Crystal  Symmetry  Method  Compression modulus [GPa]
intermetallic SrPd$_{4}$Ga$_{6}$  P$\bar{6}$m2  r²SCAN  107